Calculated properties

Calculations on Ta4CoC2 (P-3m1) with r2SCAN yield a maximum magnetic moment on an individual atom of 1.87 μB, a μ_0M_s of 0.00 T, a magnitude of the spin polarization at the Fermi level of 0.00 % and a magnetic energy difference ΔE = E_other − EFM (lowest-energy other order) of -13 meV per magnetic atom.
Calculations on 1T-MoS₂ with r2SCAN+rVV10 yield a total magnetic moment per atom of 0.0 Bohr magnetons per atom.
With RPBE, we obtain for the Rh7 Ru5 (0 6 1) surface (Cmmm, No. 65) a work function of 4.9 eV.
With r2SCAN, we obtain for Ga8 Pd1 Sc2 (P4/mmm, No. 123) a mean atomic volume of 17 Å³/atom.
With the study of a defect (r2SCAN, against HSE06's band edges), we obtain for Znᵢ in Bi3 O6 Sc1 (R3̄, No. 148) a defect formation enthalpy at mid-gap EF under the growth conditions most favourable to the defect of 1.65 eV and an energy to form the interstitial from its elemental reservoir at a mid-gap Fermi level of 0.51 eV.
Calculations on PtSnO4 (I41md) with HSE06 yield a formation energy of -1.1 eV atom⁻¹.
Calculations on Mg15 Mo1 O48 Si16 (Cm, No. 8) with r2SCAN (remark: the magnetic order is undecided) yield a total magnetic moment per atom of 0.0 Bohr magnetons per atom.
Calculations on baddeleyite-type TaON with PBEsol yield a modulus of rigidity (G) of 138 GPa and an E of 357 GPa.
Calculations on CaPb15Tm8Sb8O48 (P1) with r2SCANh (remark: 4f levels left out) yield a calculated energy gap of 4.0 eV.
With r2SCAN, we obtain for lithium niobite (LiNbO₂) a conduction-band density of states effective mass of 5.53 m₀, a m*_DOS,h of 0.81 m₀, a smallest splitting between the lowest and next conduction bands near the conduction band minimum of 0.00 eV, a m*e along the lightest axis of 2.08 m₀, a largest principal value of the conduction-band effective mass tensor of 6.85 m₀ and an energy separation between the CBM and the opposite-spin conduction band edge of 0.00 eV.
Calculations on Fe2 Ge3 O8 (P4₃2₁2, No. 96) with r2SCAN+U yield a calculated energy gap of 1.9 eV.
Calculations on Ca1 In2 P2 (P6₃/mmc, No. 194) with r2SCAN yield a total magnetic moment per atom of 0.0 Bohr magnetons per atom.
Calculations on the ordered In₀.₂₅Ga₁.₇₅Se₅ (1 0 0) surface (Cm, No. 8) with r2SCAN+rVV10 yield an E_surf of 0.2 J m⁻².
With r2SCAN, we obtain for Hf12TiN7 (R-3) a formation energy of -1.3 eV atom⁻¹.
Calculations on CdAlSbTe (R3m) with HSE06+D3 yield a calculated Eg (direct) of 2.01 eV, a ρ of 5.30 g/cm³ and a decomposition energy ΔEd (compound minus competing phases) of 17 meV atom⁻¹.
With r2SCAN, we obtain for the F48 Na8 Ni8 Sb1 Tl7 (011̄1) surface (P3, No. 143) an E_surf of 0.4 J m⁻².
Calculations on the Ba2 O8 V2 Zn1 (1 0 1) surface (P2₁/c, No. 14) with r2SCAN+U (remark: with the H2O split) yield an adsorption energy E_ads of H₂O on a surface metal or metalloid cation of -1.54 eV and an E_ads(H₂O) − E_ads(NH₃) on a metal or metalloid ion of -0.31 eV.
Calculations on Cu1 Ga1 Ge1 S4 (I4̄, No. 82) with r2SCAN+rVV10 yield a bulk modulus B of 54 GPa.
Calculations on As4 Be1 Si2 Zn1 (I4̄, No. 82) with r2SCAN+rVV10 yield a formation energy of -0.3 eV atom⁻¹.
Calculations on perovskite HoGaO₃ with r2SCAN yield a bulk modulus B of 206 GPa.
Calculations on the Ir1 Nb3 (1 0 0) surface (Pm3̄n, No. 223) with r2SCAN yield an E_surf of 2.8 J m⁻².
With r2SCAN, we obtain for Au3 Ba1 Ga2 (Pnma, No. 62) a bulk modulus B of 74 GPa.
Calculations on the Bi1 Mg1 Pt1 (3 3 1) surface (F4̄3m, No. 216) with r2SCAN yield an E_surf of 0.8 J m⁻².
Calculations on the Ni (1 1 1) surface with r2SCAN (remark: on (111)) yield an activation barrier Ea for dissociative adsorption of H₂(g) calculated with the r2SCAN functional of 0.03 eV, a DFT-r2SCAN reaction barrier for H₂ dissociation from the adsorbed molecular precursor of 0.04 eV, a r2SCAN transition-state energy for H₂ dissociation of -0.19 eV and a r2SCAN dissociative adsorption energy of H₂ (adjacent fragments) of -1.21 eV.